First-principles data

Ba7Gd6NiTe12 in No. 148 by r2SCAN => enthalpy of formation -1.71 eV atom⁻¹
Mn2VS4 in No. 2 by r2SCAN+rVV10 => net spin moment 0.00 μB per atom
ZnIn2SiN4 in No. 7 by r2SCAN => average volume per atom 12.7 Å3/atom
LaMnHfO5 in C2 by r2SCAN+U => average volume per atom 12.3 Å3/atom
AsSe2 in No. 4 by r2SCAN+rVV10 => enthalpy of formation -0.09 eV atom⁻¹
Ho2Fe2Sn2C in No. 12, non-spin-polarized by r2SCAN => ρ_calc 8.97 g cm⁻³, total DOS at the Fermi energy 0.593 per eV per atom
Au4ZrO4 in No. 4 by r2SCAN => ρ_calc 11.91 g cm⁻³, energy relative to the most stable decomposition products 94 meV per atom, cohesive energy (E_coh) 4.62 eV atom⁻¹, total DOS at the Fermi energy 0.11 per eV per atom
Cu2Au4O3 in Pm by r2SCAN (remark: the magnetic order is undecided) => net spin moment 0.20 μB per atom